Zr2CoP (No. 11) / r²SCAN / volumetric mass density: 6.77 g cm⁻³ / energy above the convex hull of competing phases: 13 meV atom⁻¹ / cohesive energy per atom: 5.82 eV per atom / DOS at EF: 0.66 per eV per atom
Y8MnSc23O48 (No. 1) / r²SCAN / volumetric mass density: 4.24 g cm⁻³ / energy above the convex hull of competing phases: 43 meV atom⁻¹ / cohesive energy per atom: 7.08 eV per atom